Simulation summary

crystal; symmetry; system; method; remark; result
Zn5Se4Te; R3m; -; r²SCAN; -; V/N 24 Å³ per atom
Cs2CaCl2I2; #139; -1.5% uniaxial deformation along [100]; r²SCAN; without LO-TO splitting; highest phonon wavenumber at q = 0 (without LO–TO splitting) 265 cm⁻¹
AgSn; #141; -; rVV10; -; "density of states within about 0.2 eV of the Fermi energy 0.358 states/eV per atom; mean Fermi velocity ⟨vF⟩ 10.26 10⁵ m/s"
Al5As3Bi2; R3m; -; r²SCAN; -; V/N 26 Å³ per atom
zirconium silicon selenide; #129; -; GGA-PBEsol; -; "C44 88.20 GPa; ω_max(Γ) of the simulation cell 380.1 cm⁻¹; ν (Hill average) 0.229; polycrystalline longitudinal sound velocity 5.784 km s⁻¹; S-wave velocity of the polycrystalline material 3.431 km s⁻¹; Debye temperature from elastic constants 431.2 K"
GeAsSe; #52; -; DD-PBE0; -; calculated minimum direct energy gap 2.186 eV
La3As2O; #71; -; GGA-PBEsol; -; lowest zone-centre optic mode frequency (negative when imaginary) -98.25 cm⁻¹
ZrNb2Si6; #21; -; GGA-PBEsol; -; Debye temperature from elastic constants 659.9 K